Computed values

Crystal  Space group  Case  Functional  Remark  Result
hafnium dioxide  Pca2<sub>1</sub>  Al–N complex (AlHf–NO), charge +1, spin 1/2, on the O site with 3 Hf at a mean 2.10 Å, about C1 symmetry, nucleus: Hf with 7 O at 2.09 to 2.29 Å, 3.12 Å from the atom with the most spin  DD-PBE0 on HSE06 geometries  the electron may be partly the host's own; the isotropic part lacks core polarization  isotropic hyperfine coupling constant of ¹⁷⁷Hf 24.1 MHz; ¹⁷⁷Hf dipolar HFC A<sub>dip</sub> (A∥ = A<sub>iso</sub> + 2A_dip) 2.18 MHz
amorphous gallium zinc oxide with an atomic Ga:Zn ratio of 1:5  -  O atom (bonded to 3 Zn; 2.98 Å from the defect) at an O vacancy holding one H (charge -1; as H on metal; the missing O was bonded to 5 Zn; nearest metals Zn at 2.0 Å, Zn at 2.0 Å, Zn at 2.2 Å, Zn at 2.4 Å and Zn at 2.5 Å)  r²SCAN  such values missed their lab check; a learned potential made the glass; it may ionize in a larger cell; metals trap two of the electrons, and in HSE06 such forms are almost never as stable as charge +1  ¹⁷O QCC (C_Q) 3.33 MHz; electric-field-gradient (EFG) asymmetry η 0.23
planar-constrained hexagonal h-AlN with 8.33% of the cations replaced by In and 8.33% by Lu  -  0 GPa, Al<sub>40</sub>In<sub>4</sub>Lu<sub>4</sub>N<sub>48</sub> quasirandom supercell, single configuration  LDA  not checked against measurements  a lattice parameter 3.358 angstrom; c-axis lattice parameter 4.261 angstrom
amorphous InGaZnO<sub>4</sub> surface with 6.9 OH groups per nm²  -  band of the rock of CH3 bonded to C (mixed with the O-C stretch of CH2 bonded to C and O; C-C stretch of CH3 bonded to C; the 2nd highest in wavenumber of 3 such; 3 modes per cell) at the reacting site after the step O-H* + Si(OEt)4 → O-Si(OEt)3* + EtOH, cell area 1.2 nm²  r2SCAN+rVV10  not checked against measurements; one small patch, and a learned potential made the glass; the product may have lower forms  absolute IR intensity A per cell (E-field perpendicular to the surface) 6.2 km/mol
[Ba(C<sub>2</sub>H<sub>4</sub>NO<sub>2</sub>)(OH)(H<sub>2</sub>O)<sub>6</sub>] in water  -  distorted dodecahedral, singlet, ligand bound by 1 carboxyl O; ligand, in any protonation state: glycinate  B3LYP-D4/C-PCM with no outer waters  -  length of the bond between Ba and the carboxyl O of the ligand 2.784 angstrom; barium–hydroxide bond length 2.636 angstrom; shortest Ba–O<sub>w</sub> bond distance 2.778 angstrom; longest Ba–OH2 bond length 2.996 angstrom
RhH(CO)<sub>4</sub> adsorbed on O-precovered Rh(111) with 10.2 O atoms per nm²  -  surface cell area 1.57 nm²  RPBE//rev-vdW-DF2  the same calculation in rev-vdW-DF2 missed its lab check on clean surfaces; it may split as it lands; a bond is so stretched that an adsorbate may be little more than its pieces; an adsorbed state may be short-lived; the clean surface was searched harder than the layer; the clean surface's cell may differ in width  change in adsorption energy relative to the clean surface (positive = weaker binding) 2.51 eV
α-beryllia  -  interstitial Pd (Pd<sub>i</sub>)  DD-RSH-CAM  a lower state may be missing; this method missed its lab check on levels  zero-phonon line for electron capture in charge state +1 6.08 eV; lattice reorganization energy λ (e⁻ capture, initial q = +1) 1.55 eV; mean phonon energy ħω for electron capture at q = +1 91 meV; classical nonradiative multiphonon (NMP) barrier for electron capture in charge state +1 3.29 eV; PL band maximum ħω_max for radiative capture of a CBM electron in charge state +1 4.52 eV; 300 K emission peak width (FWHM) for capture of a CBM electron by the +1 charge state 0.91 eV
amorphous gallium zinc oxide with an atomic Ga:Zn ratio of 5:1  -  O atom (bonded to 3 Ga; 2.81 Å from the defect) at an O vacancy holding one H (charge +1; as H on metal; the missing O was bonded to 3 Ga; nearest metals Ga at 1.6 Å, Ga at 1.9 Å, Ga at 2.3 Å, Ga at 3.2 Å and Ga at 3.6 Å)  r²SCAN  such values missed their lab check; a learned potential made the glass; includes a lasting rearrangement of the glass  ¹⁷O QCC (C_Q) 5.79 MHz; electric-field-gradient (EFG) asymmetry η 0.81
wz-AlN:Mg,W with 25% Mg and 8.33% W as percentages of all cation sites  -  no applied stress, one quasirandom Al<sub>32</sub>Mg<sub>12</sub>W<sub>4</sub>N<sub>48</sub> supercell, lowest-energy route found for polarity inversion of 48 f.u., path unconstrained  PBEsol  not checked against measurements  polarisation switching barrier 76.2 meV per formula unit
regular Al-O bond near the interface of Al<sub>2</sub>O<sub>3</sub> on 4H-SiC(0001)  -  1.3 Å into the amorphous Al2O3 from interface 1, the Si face, (0001), of 4H-SiC against Al2O3, total charge 0, reaction: among the atoms of Al-O + HF, a step that breaks O-H and forms O-H  HSE06  one path at one site in one model; not checked against measurements  energy of the reaction-path starting point relative to the neutral site and HF at infinite separation -0.66 eV; final-state energy relative to the isolated neutral site and gas-phase HF -0.27 eV
gas-phase ligand exchange Mo((CH3)3CN)2(N(CH3)2)2 + AlH3 → MoH((CH3)3CN)2(N(CH3)2) + AlH2(N(CH3)2)  -  -  ωB97M-V//ωB97X-D3(BJ) (ωB97X-V for some structures)  not checked against measurements  enthalpy change at 298 K from the separated reactants to the singlet activated complex of step 2 of 2 -116.0 kJ/mol
nickel monoaluminide  Pm-3m  random substitution of nickel by palladium, 6.1 defects per 100 lattice sites, i.e. 12% of the Ni sublattice  PBEsol  -  typical nearest-neighbor distance d(Pd–Pd) 3.67 angstrom; typical interatomic distance from palladium to the closest nickel atom 2.87 angstrom; typical interatomic distance from palladium to the closest aluminum atom 2.53 angstrom; typical nearest-neighbor distance d(Ni–Ni) 2.85 angstrom; typical interatomic distance from nickel to the closest aluminum atom 2.46 angstrom; typical nearest-neighbor distance d(Al–Al) 2.82 angstrom